{"compound": "Mg3Pt2PdGa3", "space_group": "P-62m", "system": "(10-10) surface, 6.0 Å film", "method": "r2SCAN+D3(BJ)-ATM", "remark": "doubtful: it includes the strain energy of another functional's geometry", "surface formation energy [J m-2]": 1.51}